Calculated properties

## rhombohedral CdZn4S5 (R3m)
PBEsol results
ΔHf: -0.77 eV atom⁻¹

## LiGaS2 (Pca21)
PET-OMAD-S+D3(BJ) (machine-learned potential) results
ΔHf: -1.05 eV atom⁻¹

## Ga4N3P (Amm2)
PBEsol results
ΔHf: -0.34 eV atom⁻¹

## hexagonal NbSTe (P-6m2), P-6m2 atomic arrangement with 5% mixed pairs
PET-MAD-S 1.6 (machine-learned potential) results
remark: doubtful: it includes the strain energy of another functional's geometry
ΔHf: -0.83 eV atom⁻¹

## Chevrel-phase Mo6TlS8
SCAN results
remark: doubtful: it includes the strain energy of another functional's geometry
ΔHf: -0.74 eV atom⁻¹

## trigonal SnZrWTe6 (P3m1)
PET-OMat-S (machine-learned potential) results
remark: doubtful: it includes the strain energy of another functional's geometry
ΔHf: -0.24 eV atom⁻¹

## monteponite (cadmium oxide)
r2SCAN results
ΔHf: -1.26 eV atom⁻¹
observed: formation enthalpy -61.7 kcal/mol (monteponite, 298 K)

## trigonal PbSi2CGe2 (P3m1)
r2SCAN results
ΔHf: 0.37 eV atom⁻¹

## trigonal In3Al3N2Sb4 (P3m1)
PBEsol results
ΔHf: 0.04 eV atom⁻¹

## rhombohedral cesium magnesium chloride (R-3m)
PW91 results
remark: doubtful: it includes the strain energy of another functional's geometry
ΔHf: -2.03 eV atom⁻¹

## tetragonal LiZn2Tl (I4/mmm)
SevenNet-l3i5 (machine-learned potential) results
ΔHf: -0.03 eV atom⁻¹

## rhombohedral Ta2Nb2WB5 (R-3m)
PET-OMat-S (machine-learned potential) results
ΔHf: -0.55 eV atom⁻¹